nitrided SiO2 on the polar faces of 4H-SiC, interstitial H (charge +1; 0.2 Å into the amorphous SiO2 from the interface at the C face (000-1) of 4H-SiC; nearest its centre are H at 0.0 Å, N at 1.0 Å and Si at 2.4 Å) in a stack | PBEsol on HSE06 geometries (remark: atoms' shifts narrowly missed their lab check; one small model of the interface) | defect-induced initial-state N 1s CLS of a single atom at 1.0 Å from the centre of the defect 2.36 eV | initial-state contribution to the defect-induced Si 2p binding-energy shift ΔEB, averaged over 2 atoms at a distance of 2.4 Å from the defect center 0.80 eV | defect-induced initial-state Si 2p CLS of a single atom at 2.5 Å from the centre of the defect 0.81 eV | defect-induced initial-state O 1s CLS of a single atom at 2.6 Å from the centre of the defect 0.59 eV | defect-induced initial-state O 1s CLS of a single atom at 3.0 Å from the centre of the defect 0.49 eV | defect-induced initial-state O 1s CLS of a single atom at 3.1 Å from the centre of the defect 0.49 eV
SiO2-covered Si3N4, N dangling bond (backed by two Si) with Se in place of the N (charge -2; 3.7 Å into the amorphous Si3N4 from the interface; nearest its centre are Se at 0.0 Å, Si at 2.4 Å and Si at 2.4 Å) in a stack | PBEsol on HSE06 geometries (remark: atoms' shifts narrowly missed their lab check; one small model of the interface; atoms move off their sites) | defect-induced initial-state N 1s CLS of a single atom at 3.3 Å from the centre of the defect -1.44 eV | defect-induced initial-state N 1s CLS of a single atom at 3.4 Å from the centre of the defect -1.40 eV | defect-induced ΔEB(N 1s) (initial state, one atom 3.6 Å from the defect center, 3rd highest of 3 distinct values there) -1.15 eV | initial-state N 1s core-level shift (CLS) in binding energy due to the defect for a single atom at 3.6 Å from its centre (2nd highest in value of 3 inequivalent sites there) -0.88 eV | defect-induced ΔEB(N 1s) (initial state, one atom 3.6 Å from the defect center, highest of 3 distinct values there) -0.79 eV | defect-induced ΔEB(Si 2p) (initial state, one atom 3.8 Å from the defect center, lower of 2 distinct values there) -1.29 eV